formula & system & theory & mean distance from C to 4 N neighbours (for the defect's C) [Å] \\
\hline
cubic BN & C substituting for B (C$_{B}$), charge +1, Td symmetry & HSE06 at r2SCAN's lattice & 1.503 \\